DFT results

zinc telluride ZnTe (space group F-43m), Shockley partial of 30° character, slip vector 1/6⟨112⟩ on (111), dislocation line ∥ ⟨110⟩, minimum-energy core of those found, 21 Å between the two cores of the dipole
functional: HSE06 on r²SCAN geometries
remark: not checked against measurements
total energy per unit length of dislocation line, E$_{core}$ + E$_{el}$ + E$_{SF}$, Te/Zn core average: 0.272 eV/Å